cubic krypton (Kr) in Fm-3m, #225, at a pressure of 1.5 GPa | HSE06+D3 | average electron effective mass 0.42 m0 [measured: Kr (solid, Fm-3m) at ambient pressure: electron mass = 0.5 m_e (from Wannier series of methyl iodide impurity, impurity absorption spectra)]
Li2PbSnS2Se2 in P-42m, P2 order with 67% unlike pairs | PBEsol | average electron effective mass 0.45 m0
orthorhombic HfAl2PbO6 in Amm2, #38 | vdW-DF-cx | average electron effective mass 0.73 m0
monoclinic Al3Ga3ScN7 in Cm, #8 | r2SCAN | average electron effective mass 0.28 m0
cubic Al2Si2O7 in Fd-3m, #227 | PBEsol | average electron effective mass 0.37 m0
monoclinic CuMgKSe2 in P2/c, #13, constrained to the KMgCuS2 lattice | HLE16 | average electron effective mass 0.96 m0
Ca2NCl in R-3m | GLLB-SC | average electron effective mass 0.63 m0
C4H10N2O4 in P212121, -1.5% biaxial strain in the (001) plane, other dimensions held | r2SCAN+D3(BJ)-ATM | average electron effective mass 3.17 m0
rhombohedral CdK4AsP in R3m, #160, constrained to the K4ZnAsP lattice | SCAN | average electron effective mass 0.28 m0
15R-silicon carbide, +2.25% [11-20]/[1-100] shear strain | r2SCAN | average electron effective mass 0.35 m0 [measured: unstrained SiC (15R, R3m): electron mass = 1 m_e]
triclinic ordered CdMnS0.5Se1.5 in P1, #1, +2.4% axial strain in the [001] direction | AK13 | average electron effective mass 0.37 m0
Sr2SiGeH12 in R-3m, -1.2% biaxial strain in the (0001) plane | SOGGA | average electron effective mass 0.29 m0